First-principles data

Task: estimate the HSE06 result for tetragonal SrSnO3 in I4/mcm (remark: doubtful).
Answer: directionally averaged hole effective mass (harmonic mean) 1.783 m_e

Q: What does r2SCAN give for Li$_{3}$GaN$_{2}$ in Ia$\bar{3}$, no. 206?
A: The directionally averaged hole effective mass (harmonic mean) is 0.716 m_e.

Task: estimate the r2SCAN result for A-type Y$_{2}$O$_{3}$ in P$\bar{3}$m1, no. 164 (uniaxial strain ∥ [11$\bar{2}$0]: -3%, transverse dimensions constant).
Answer: directionally averaged hole effective mass (harmonic mean) 0.923 m_e, strain energy 11.04 meV atom⁻¹ and uniaxial stress (tension positive) -8.546 GPa

Task: estimate the r2SCAN result for Y3NbO7 in Cmcm.
Answer: directionally averaged hole effective mass (harmonic mean) 2.023 m_e

Task: estimate the rev-vdW-DF2 result for AgAlP$_{2}$SeS$_{5}$ in P1, no. 1 (remark: doubtful).
Answer: directionally averaged hole effective mass (harmonic mean) 0.965 m_e

Task: estimate the PBEsol result for ordered Ga$_{0.375}$Al$_{0.625}$P$_{0.125}$As$_{0.875}$ in R3m, no. 160.
Answer: directionally averaged hole effective mass (harmonic mean) 0.203 m_e

Task: estimate the r2SCAN result for monoclinic Ag$_{2}$CO$_{3}$ (uniaxial strain ∥ [001]: +2%, transverse dimensions constant) (remark: doubtful).
Answer: directionally averaged hole effective mass (harmonic mean) 1.173 m_e

Q: What does TPSS give for CdZnGeSe$_{4}$ in I$\bar{4}$, no. 82 (-3% (001) biaxial strain) (remark: doubtful)?
A: The directionally averaged hole effective mass (harmonic mean) is 0.762 m_e.

Task: estimate the PBEsol+D3(BJ) result for GeS$_{2}$ in I$\bar{4}$2d, no. 122 (remark: doubtful: it relaxed to a cell whose proportions differ from the given one's by over 8%).
Answer: directionally averaged hole effective mass (harmonic mean) 0.490 m_e

Task: estimate the MVS result for orthorhombic CdP$_{2}$ (-1% (100) biaxial strain).
Answer: directionally averaged hole effective mass (harmonic mean) 0.580 m_e

Task: estimate the rVV10 result for C$_{10}$H$_{6}$I$_{6}$N$_{2}$O$_{2}$ in P$\bar{1}$, no. 2.
Answer: directionally averaged hole effective mass (harmonic mean) 1.728 m_e, G$_{VRH}$ 5.28 GPa, Hill-averaged Young's modulus 13.61 GPa, VRH Poisson's ratio 0.288 and polycrystalline P-wave velocity 2.289 km/s

Q: What does r2SCAN give for SrLaAsSe in C2, no. 5?
A: The directionally averaged hole effective mass (harmonic mean) is 0.413 m_e and the total energy with respect to the R3m-ordered phase is 9.161 meV atom⁻¹.

Task: estimate the PBEsol result for La$_{2}$NiCdO$_{6}$ in R$\bar{3}$, no. 148 (lattice parameters set to La$_{2}$NiZnO$_{6}$ values) (remark: doubtful).
Answer: directionally averaged hole effective mass (harmonic mean) 2.890 m_e

Q: What does r2SCAN give for Sr$_{2}$Ta$_{2}$O$_{7}$ in Cmc2$_{1}$, no. 36 (uniaxially strained by +1.5% along [010]) (remark: doubtful)?
A: The directionally averaged hole effective mass (harmonic mean) is 1.966 m_e.

Task: estimate the rMGGAC result for CsSbTe$_{2}$ in R3m, no. 160 (remark: doubtful).
Answer: directionally averaged hole effective mass (harmonic mean) 1.253 m_e

Task: estimate the PBEsol result for LiGaS$_{2}$ in I$\bar{4}$2d, no. 122.
Answer: directionally averaged hole effective mass (harmonic mean) 0.584 m_e and median ħω of optical transitions 6.179 eV

Task: estimate the HSE06+D3 result for HfSn$_{2}$SSe$_{5}$ in P3m1, no. 156 (remark: doubtful: two programs disagree under rev-vdW-DF2).
Answer: directionally averaged hole effective mass (harmonic mean) 0.494 m_e

Q: What does SCAN give for RuO$_{4}$ in C2/c, no. 15 (under an applied pressure of 3 GPa) (remark: doubtful)?
A: The directionally averaged hole effective mass (harmonic mean) is 2.268 m_e.

Q: What does LDA give for C$_{11}$H$_{17}$NSe$_{3}$ in P1, no. 1 (remark: doubtful)?
A: The directionally averaged hole effective mass (harmonic mean) is 5.486 m_e.

Task: estimate the r2SCAN+rVV10 result for C$_{11}$H$_{24}$Cl$_{6}$In$_{2}$Te$_{2}$ in P$\bar{1}$, no. 2.
Answer: directionally averaged hole effective mass (harmonic mean) 3.961 m_e

Task: estimate the PBEsol result for ZnIn4P4Se in R3m (+1.6% biaxial strain in the (0001) plane).
Answer: directionally averaged hole effective mass (harmonic mean) 0.124 m_e, strain energy 5.142 meV atom⁻¹ and average in-plane stress (σ$_{xx}$ + σ$_{yy}$)/2 (tensile > 0) 2.067 GPa

Q: What does PBEsol give for AlP in F$\bar{4}$3m, no. 216 (lattice parameters set to AlAs values)?
A: The directionally averaged hole effective mass (harmonic mean) is 0.307 m_e.

Task: estimate the PBEsol result for Ga$_{2}$Si$_{2}$O$_{7}$ in C2/m, no. 12.
Answer: directionally averaged hole effective mass (harmonic mean) 1.537 m_e, G$_{VRH}$ 60.71 GPa, Hill-averaged Young's modulus 164.2 GPa, VRH Poisson's ratio 0.352 and polycrystalline P-wave velocity 7.727 km/s

Q: What does PBEsol give for Rb$_{2}$AsGeH in P2$_{1}$/m, no. 11 (remark: doubtful: the gap is so narrow that the bands may be inverted)?
A: The directionally averaged hole effective mass (harmonic mean) is 0.265 m_e.